Sr2ZrAlO6 [Fm-3m], Sn substituting for Zr, 1 in 4
functional: OFR2
density of states within about 0.4 eV of the Fermi level: 0.486 states/eV per atom

Ga4SiGeO2 [C2]
functional: r²SCAN
volume: 16.8 Å³/atom

Sr2AgCu3P4 [P-4m2], neutral Cu vacancy (4-fold site), supercell size: 30 atoms, reference: pure elements
functional: PET-MAD-S 1.6 (machine-learned potential)
formation energy: 0.77 eV

Sc2PtPd [P4/mmm], neutral Pd antisite on the Pt site, supercell of 32 atoms
functional: r2SCAN+SOC
density of states within about 0.4 eV of the Fermi level: 0.598 states/eV per atom

LaTaO4 [I4_1/a]
functional: SevenNet-l3i5+D3(BJ) (machine-learned potential)
formation energy: -3.28 eV/atom

Pd6Ag2B [Fm-3m], (111) surface, 18.5 Å film
functional: r2SCAN+SOC
work function: 4.89 eV

Ni3Si4 (010) surface [C2/m], thickness t = 5.4 Å
functional: MS1
density of states within about 0.2 eV of the Fermi level: 0.350 states/eV per atom

Zr4Ag3 (100) surface [I4/mmm], thickness t = 5.0 Å
functional: PET-MAD-S 1.6 (machine-learned potential)
surface energy: 1.80 J/m2